Calculated properties

GGA-PBE gives NaB2F7 (P2_1/m, no. 11) a net magnetization of 0.0 μB/atom.

r2SCAN+rVV10 gives Ba3Zn2As4 (C2/m) a net magnetization of 0.0 μB/atom.

HSE gives cesium cadmium triiodide (C2/m, no. 12) a net magnetization of 0.0 μB/atom.

r²SCAN predicts that the Ta-Mn-Zn compound Ta4Mn2Zn13 (P4mm, no. 99) (remark: the magnetic order is undecided) has a net magnetization of 0.0 μB/atom.

r2SCAN+U predicts that FeSbF6 (R-3, no. 148) has a net magnetization of 0.0 μB/atom.

r²SCAN gives V2Ni3Si (vanadium nickel silicide) (P6_3/mmc, no. 194) a net magnetization of 0.6 μB/atom.

r²SCAN gives Li4Re5N10 (Cm) a net magnetization of 0.0 μB/atom.

HSE gives Ba3NF3 (Pm-3m, no. 221) a net magnetization of 0.0 μB/atom.

GGA-PBE gives CsAgCl3 (cesium silver chloride) (I4/mmm, no. 139) a net magnetization of 0.0 μB/atom.

r²SCAN gives Na3AgC4 (sodium silver carbide) (C2/m, no. 12) a net magnetization of 0.0 μB/atom.

r²SCAN gives double perovskite IrLa2NaO6 a net magnetization of 0.0 μB/atom.

r2SCAN+rVV10 gives AgTl3ICl3 (R3m, no. 160) a net magnetization of 0.0 μB/atom.

r²SCAN gives NH4SnN2I3 (R3m, no. 160) a net magnetization of 0.0 μB/atom.

r2SCAN+D4 predicts that SbCl2F3 (Cm, no. 8) has a net magnetization of 0.0 μB/atom.

r²SCAN predicts that the Ta-Co-Os-Ir compound Ta2CoOsIr4 (P4/mmm, no. 123) has a net magnetization of 0.0 μB/atom.

r2SCAN+rVV10 gives KTl2CuO2 (potassium thallium copper oxide) (Pnnm, no. 58) a net magnetization of 0.0 μB/atom.

GGA-PBE predicts that BeTi2O4 (beryllium titanium oxide) (Fd-3m, no. 227) has a net magnetization of 0.0 μB/atom.

r2SCAN0 predicts that cesium hexafluorophosphate (Pa-3, no. 205) has a net magnetization of 0.0 μB/atom.

r²SCAN predicts that Nb4Tc3Si (niobium technetium silicide) (P4mm, no. 99) has a net magnetization of 0.0 μB/atom.

r2SCAN+rVV10 predicts that palladium(II) bromide (C2/m, no. 12) has a net magnetization of 0.0 μB/atom.

GGA-PBE predicts that ZrTiCu (Cmcm) has a net magnetization of 0.0 μB/atom.

r²SCAN predicts that OsLiBrF5 (P4/n, no. 85) has a net magnetization of 0.0 μB/atom.

r2SCAN+U+rVV10 predicts that WHI2 (Imm2) has a net magnetization of 0.0 μB/atom.

r2SCAN+rVV10 predicts that CsTlY2Se4 (cesium thallium yttrium selenide) (P2/m, no. 10) has a net magnetization of 0.0 μB/atom.

r²SCAN gives Ni2RhBe3 (P4/mmm) a net magnetization of 0.0 μB/atom.

GGA-PBE predicts that KMoF4 (potassium molybdenum fluoride) (Immm, no. 71) has a net magnetization of 0.2 μB/atom.

r²SCAN predicts that Pu3PbB (plutonium lead boride) (Pm-3m, no. 221) has a net magnetization of 3.1 μB/atom.

r²SCAN predicts that Mn7Co3Ga2C2 (manganese cobalt gallium carbide) (I4/mmm, no. 139) has a net magnetization of 1.5 μB/atom.

GGA-PBE predicts that Cs2Pt3S4 (Fmmm) has a net magnetization of 0.0 μB/atom.

r²SCAN predicts that NiTaTe2 (Pmna) has a net magnetization of 0.0 μB/atom.

r2SCAN+U+rVV10 gives Co(OH)F (Pmn21) a net magnetization of 0.0 μB/atom.

r2SCAN+rVV10 gives RbKLi2Cl4 (rubidium potassium lithium chloride) (I-4, no. 82) a net magnetization of 0.0 μB/atom.